First-principles data

At the PBEsol on HSE06 geometries level, P incorporated on the Ge sublattice paired with P incorporated on the Si sublattice in zinc-blende Si0.5Ge0.5 (F-43m) (an ordered alloy, charge +1, spin 1/2, about C3v symmetry, nucleus: Si with 1 P at 2.30 Å and 3 Ge at 2.40 to 2.42 Å, 4.03 Å from the atom with the most spin, mean of 3 alike) shows a Voronoi spin population of the atom of 0.022 electrons.

According to rev-vdW-DF2, the reaction HCOOH* → HCOO* + H* on Ru(0001) precovered with 1.9 (MeCp) per nm² (1.59 nm² cell) has a d(O–H) at the transition state for the bond being cleaved of 1.33 Å, a modulus of the imaginary harmonic frequency of the transition structure on a rigid slab of 1044 cm⁻¹, a Q_ads^TS (Bader, net) of -0.42 e and a ΔZPE‡ (forward) of -0.16 eV.

According to r2SCAN molecular dynamics, one impact of a neutral 50 eV Ar atom on Si(100)-(2×1), with one H on each dimer atom (incident along the normal, aimed at a point 0.1 Å from the middle of the widest gap between the top atoms, on a line that passes 1.91 Å from Si 1.2 Å below the top and 0.15 Å from Si 2.5 Å below the top, slab at 0 K, at the moment of the greatest force on the projectile) (remark: one trajectory, not a mean) has a force felt by the impacting particle of 70.2 eV/Å, a projectile–nearest Si distance of 1.38 Å and an Ek(projectile) of 12.32 eV.

According to harmonic transition-state theory on RPBE//rev-vdW-DF2, MoF6(ads) → MoF5(ads) + F(ads) on Si-terminated Mo3Si(110), N(CH3)2-precovered at 3.0 nm⁻² (lateral cell area: 1.35 nm²) (remark: the layer rearranges into a higher form than its reference, and a lower one may exist; may be too fast, as any rise to the separated fragments isn't counted) has a decadic logarithm of the forward rate coefficient in s⁻¹ at 200 °C of 3.2, a decadic logarithm of the forward rate coefficient in s⁻¹ at 300 °C of 4.8 and a decadic logarithm of the forward rate coefficient in s⁻¹ at 400 °C of 5.8.